## diffusion of the pair of substitutional Cl and a vacancy on Ni sites in bulk CsCl-type NiAl
r²SCAN results
remark: not checked against measurements
migration barrier: 3.03 eV

## diffusion of the Al vacancy along the metastable form of the coincidence interface of Al3Sc(111) with N-terminated wurtzite AlN(000-1), matched at 4:13 surface cells, rotated by 13.9°, AlN strained by 3.2% and 3.2%
RPBE results
remark: the same calculation in r2SCAN missed its lab check; an idealized interface; the clean interface may be only metastable
migration barrier (along [10-1]): 1.22 eV
migration barrier (along [-12-1]): 1.22 eV
migration barrier in the easiest direction minus the bulk's: 0.31 eV
migration barrier in the easiest direction minus the bulk's, plus the segregation energy: -0.67 eV

## Al3 Ni2 (space group No. 164), nickel-on-aluminum-site plus aluminum monovacancy pair
GGA-PBEsol results
remark: the same calculation in r2SCAN missed its lab check on diffusion in compounds; its lowest form is Ni vacancy plus 2 × Ni on Al's site; a lower path may exist
migration barrier (in the basal plane): 1.48 eV
activation energy of diffusion, formation plus migration (in the basal plane, stoichiometric crystal at 300 °C): 6.51 eV
migration barrier counted from the lowest metastable state on its path (in the basal plane): 1.01 eV
saddle-point energy relative to the unreconstructed defect (in the basal plane): 1.07 eV
migration barrier (along c): 1.61 eV
activation energy of diffusion, formation plus migration (along c, stoichiometric crystal at 300 °C): 6.63 eV

## diffusion of the Si self-interstitial along the metastable form of the coincidence interface of C54 TiSi2(001) with N-terminated wurtzite AlN(000-1), 0.1° twist, 4:9 matching of 2D unit cells, 2.5% and 1.9% strain on the AlN side, axes a, b, c in order of increasing length
GGA-PBEsol results
remark: the same calculation in r2SCAN missed its lab check; an idealized interface; the defect's lowest form includes an antisite, and might come apart; the clean interface may be only metastable
migration barrier (along [110]): 1.37 eV
migration barrier (in the plane, perpendicular to [110]): 1.37 eV
migration barrier in the easiest direction minus the bulk's: 1.27 eV
migration barrier in the easiest direction minus the bulk's, plus the segregation energy: -1.14 eV

## hexagonal close-packed Ru, V_Ru-mediated Sn_Ru diffusion, path: the lowest for long-range travel
r²SCAN results
migration barrier: 2.60 eV

## diffusion of the interstitial O along the (211) twin boundary in C11b WSi2
GGA-PBEsol results
remark: not checked against measurements
migration barrier (along [1-20]): 1.26 eV
migration barrier (along [21-5]): 1.26 eV
migration barrier in the easiest direction minus the bulk's: 0.29 eV
migration barrier in the easiest direction minus the bulk's, plus the segregation energy: -1.81 eV

## Ti2AlN (space group P63/mmc), Cu migration by the interstitial mechanism
PBEsol on r2SCAN geometries results
remark: not checked against measurements
migration barrier (within the (001) plane): 0.61 eV
upper bound on the migration barrier (in all three dimensions): 6.41 eV
solution energy at the highest saddle (against bulk Cu): 1.80 eV

## Ti (space group No. 194), vacancy-mediated migration of copper, replacing titanium, with a titanium-site vacancy as its partner
r²SCAN results
remark: not checked against measurements
migration barrier (within the (001) plane): 0.96 eV
upper bound on the migration barrier (in all three dimensions): 1.16 eV
top of the highest hop in which the guest moves (above the lowest guest-vacancy pair): 0.96 eV
solute-vacancy binding energy (positive if they attract): 0.13 eV

## the Ru vacancy on Al/Ru-terminated Os2Al3-type Ru2Al3(110), ideal cut
GGA-PBEsol results
remark: the same calculation in r2SCAN missed its lab check on pure metals' adatoms; this ideal face wouldn't be stable in equilibrium; uses lower magnetic states in which it wasn't relaxed
migration barrier (along [-110]): 1.83 eV
activation energy of diffusion, formation plus migration (along [-110], stoichiometric crystal at 300 °C): 2.26 eV

## atomic Si adsorbed on the Y-terminated (010) facet of YSi (structure type CrB), without reconstruction, thermodynamically most stable termination
GGA-PBEsol results
remark: the same calculation in r2SCAN missed its lab check on pure metals' adatoms; this ideal face wouldn't be stable in equilibrium
migration barrier (along [001]): 1.32 eV
migration barrier (across [001]): 2.33 eV

## Ti adatom on FeB-structured TiSi(010) with mixed Si–Ti termination, ideal bulk termination
GGA-PBEsol results
remark: the same calculation in r2SCAN missed its lab check on pure metals' adatoms; its lowest form is Ti on Si's site plus Si adatom; may not be converged with the cell's size; uses lower magnetic states in which it wasn't relaxed; this ideal face wouldn't be stable in equilibrium
migration barrier (along [001]): 1.80 eV
activation energy of diffusion, formation plus migration (along [001], stoichiometric crystal at 300 °C): 2.74 eV
saddle-point energy relative to the unreconstructed defect (along [001]): 1.09 eV

## Ta4N3 (space group I4/mmm), Mo migration by the interstitial mechanism, an ordered alloy
PBEsol on r2SCAN geometries results
remark: not checked against measurements; a lower path may be missing
migration barrier (in all three dimensions): 2.74 eV
solution energy at the highest saddle (against bulk Mo): 10.89 eV

## diffusion of the Co self-interstitial along the coincidence interface of Si-terminated CoSi2(111) with Si-terminated 3C-SiC(111), commensurate 9:13 interface supercell, rotated 13.9°, SiC strained 1.5%/1.5%
GGA-PBEsol results
remark: the same calculation in r2SCAN missed its lab check; an idealized interface; not relaxed in its magnetic state
migration barrier (along [-101]): 2.59 eV
migration barrier (along [1-21]): 2.59 eV
migration barrier in the easiest direction minus the bulk's: 0.00 eV
migration barrier in the easiest direction minus the bulk's, plus the segregation energy: 0.21 eV

## Al adatom on Al/Ti-terminated L10 TiAl(110), ideal bulk termination
RPBE results
remark: the same calculation in r2SCAN missed its lab check on pure metals' adatoms; uses lower magnetic states in which it wasn't relaxed
migration barrier (along [1-10]): 0.58 eV
activation energy of diffusion, formation plus migration (along [1-10], stoichiometric crystal at 300 °C): 1.56 eV
migration barrier (across [1-10]): 0.58 eV
activation energy of diffusion, formation plus migration (across [1-10], stoichiometric crystal at 300 °C): 1.56 eV

## Si3 Ti5 (space group No. 193), vacancy-mediated migration of lithium, replacing titanium, with a titanium-site vacancy as its partner
RPBE on r2SCAN geometries results
remark: not checked against measurements; activation energies built on it missed their lab check
migration barrier (along [001]): 2.40 eV
upper bound on the migration barrier (in all three dimensions): 2.58 eV
top of the highest hop in which the guest moves (above the lowest guest-vacancy pair): 1.47 eV

## Mo1 P1 (space group No. 187), vacancy-mediated migration of aluminum, replacing molybdenum, with a molybdenum-site vacancy as its partner
RPBE on r2SCAN geometries results
remark: not checked against measurements; a structure wasn't relaxed in its final electronic state; a saddle isn't fully relaxed; activation energies built on it missed their lab check
migration barrier (within the (001) plane): 3.71 eV
upper bound on the migration barrier (in all three dimensions): 5.22 eV
top of the highest hop in which the guest moves (above the lowest guest-vacancy pair): 0.53 eV